Computed values

compound; space group; system; theory; remark; surface energy [J/m2]
CaZrV2O8; I-4m2; (100) surface, 10.5 Å film; PET-OMat-S (machine-learned potential); -; 0.40
Ir2Ni(110) surface; Immm, #71; 13.0 Å film; LDA (VWN); doubtful: it includes the strain energy of another functional's geometry; 2.66
CsFeGaF6(11-20) surface; P312, #149; 5.4 Å film; r2SCAN; -; 0.35
β-RbCrCl3; C2/m; (110) surface, 12.0 Å film; PET-OMat-S (machine-learned potential); not the ground state; 0.05
Co3CuAl4; P2/m; (110) surface, 4.6 Å film; HSE06; doubtful: it includes the strain energy of another functional's geometry; 1.37
CaGa2Al(001) surface; Pnma, #62; 11.2 Å film; BEEF-vdW; doubtful: it includes the strain energy of another functional's geometry; 0.86
Si2C(100) surface; I-4m2, #119; 8.1 Å film; non-SCC DFTB (tight binding); -; 1.63
La3ZnIn2; P4/mmm; (110) surface, 10.6 Å film; r2SCAN; -; 0.80
L12 FePd3(311) surface; Pm-3m, #221; 3.5 Å film; PET-OMat-S (machine-learned potential); -; 1.68
FeCoPtNi(100) surface; I-4m2, #119; 5.5 Å film; r2SCAN+rVV10; doubtful: it includes the strain energy of another functional's geometry; 2.75
Mo2CoNi2Si4(10-10) surface; P-3m1, #164; 9.8 Å film; PET-OMat-S (machine-learned potential); -; 1.45
HgS(100) surface; Pmmn, #59; 8.4 Å film; HSE06; -; 0.17
PdNiSn2(10-10) surface; P-3m1, #164; 10.4 Å film; AM05; doubtful: it includes the strain energy of another functional's geometry; 1.20
Ta2RuPt; I4/mmm; (100) surface, 4.0 Å film; PBEsol; -; 2.91
TiTa; P4/nmm; (001) surface, 12.9 Å film; MACE-MPA-0 (machine-learned potential); -; 1.53
Zr5RuFe4(101) surface; P4/mmm, #123; 12.4 Å film; r2SCAN; doubtful; 2.18